First-principles data

HSE06+D3(BJ) run on C2F6S (P21/m, No. 11), under 3 GPa pressure finished: volume = 11.9 Å³ per atom
DFT-PBEsol run on AgBSe2 (C2/m, No. 12) finished: volume = 19.6 Å³ per atom
r2SCAN+SOC run on PbGe (P63mc, No. 186) finished: volume = 31.7 Å³ per atom
rMS-RPBEl run on CoAgSn4 (P4/mmm, No. 123) finished: volume = 22.3 Å³ per atom
MACE-MPA-0+D3(BJ) (machine-learned potential) run on KNaBa2Br6 (R3, No. 146) finished: volume = 38.8 Å³ per atom
optB88-vdW run on HfZrGe2O8 (Cm, No. 8), under 20 GPa pressure finished: volume = 11.4 Å³ per atom
hybrid DFT (HSE06) run on NiCuZnAl (Cmm2, No. 35) finished: volume = 12.5 Å³ per atom
DFT-PBEsol run on Cu2CaGeTe4 (I-42m, No. 121), -1.6% biaxial strain parallel to (100) finished: volume = 29.2 Å³ per atom